rhombohedral LuNaO6P2 [R3] by r2SCAN -> density ρ 4.211 g/cc, mean nearest-neighbor separation 1.698 Å, a 5.210 Å, lattice constant c 17.91 Å, ⟨dNN⟩ (P site, 6-fold coordination) 2.336 Å
monoclinic As4Ca2HfZr [P2/m] by r2SCAN -> density ρ 5.883 g/cc, mean nearest-neighbor separation 2.791 Å, a 6.849 Å, b 3.951 Å, lattice constant c 7.149 Å, conventional unit-cell parameter β 108.6 deg
orthorhombic C2N2Nb3W [Pmm2] by r2SCAN -> density ρ 9.817 g/cc, mean nearest-neighbor separation 2.160 Å, a 3.147 Å, b 4.390 Å, lattice constant c 6.301 Å, ⟨dNN⟩ (W site, 6-fold coordination) 2.216 Å
tetragonal Au2In8NiPd [I4/mmm] by r2SCAN -> density ρ 9.272 g/cc, mean nearest-neighbor separation 2.718 Å, a 6.400 Å, lattice constant c 12.92 Å, ⟨dNN⟩ (In site, 10-fold coordination) 3.039 Å